* gaseous InMe2(NEt2), name: (diethylamido)dimethylindium: binary-encounter-Bethe (BEB) theory on Hartree-Fock orbitals with an ωB97M-V threshold (remark: not checked against measurements) electron-impact ionisation rate coefficient for Maxwellian electrons at kT = 2 eV 8.9e-16 m³/s, electron-impact ionisation rate coefficient for Maxwellian electrons at kT = 3 eV 5.6e-15 m³/s, electron-impact ionisation rate coefficient for Maxwellian electrons at kT = 5 eV 3.2e-14 m³/s, electron-impact ionisation rate coefficient for Maxwellian electrons at kT = 10 eV 1.6e-13 m³/s
* gaseous SiH(vinyl), name: hydrido(vinyl)silicon: binary-encounter-Bethe (BEB) theory on Hartree-Fock orbitals with an ωB97M-V threshold (remark: not checked against measurements) electron-impact ionisation rate coefficient for Maxwellian electrons at kT = 2 eV 5.5e-16 m³/s, electron-impact ionisation rate coefficient for Maxwellian electrons at kT = 3 eV 3.5e-15 m³/s, electron-impact ionisation rate coefficient for Maxwellian electrons at kT = 5 eV 1.8e-14 m³/s, electron-impact ionisation rate coefficient for Maxwellian electrons at kT = 10 eV 7.7e-14 m³/s